| Crystal | Symmetry | Theory | Result |
|---|---|---|---|
| CrNi15Al4 | P4/mmm | r2SCAN | magnetisation 0.081 T; spin polarisation at Fermi level -72 % |
| orthorhombic Sc6NiRu2 | Fmmm, no. 69 | r2SCAN | magnetisation 0.12 T; spin polarisation at Fermi level 48 % |
| monoclinic CaNb3O8 | Cm, no. 8 | r2SCAN | magnetisation 0.066 T; spin polarisation at Fermi level 18 % |
| monoclinic Ba4GeBi | C2/c, no. 15 | r2SCAN | magnetisation 0.038 T; spin polarisation at Fermi level -34 % |
| monoclinic NiRhIr2 | C2/m, no. 12 | r2SCAN | magnetisation 0.27 T; spin polarisation at Fermi level -27 % |
| triclinic Fe2Co13 | P-1, no. 2 | r2SCAN | magnetisation 2.08 T; spin polarisation at Fermi level -61 % |
| VNi4Pt4 | P1 | r2SCAN | magnetisation 0.25 T; spin polarisation at Fermi level -46 % |
| tetragonal PaP2S6 | P42/m, no. 84 | r²SCAN+rVV10 | magnetisation 0.050 T |
| tetragonal CeY4N5 | I4/m, no. 87 | r2SCAN | magnetisation 0.035 T; spin polarisation at Fermi level 74 % |
| orthorhombic SrCoNi | Imma, no. 74 | r2SCAN | magnetisation 0.38 T; spin polarisation at Fermi level -44 % |
| Tl2Fe(SO4)2·6H2O | P21/c | r²SCAN+U | magnetisation 0.14 T |
| orthorhombic MnAg2Zn4 | Cmmm, no. 65 | r2SCAN | magnetisation 0.42 T; spin polarisation at Fermi level -20 % |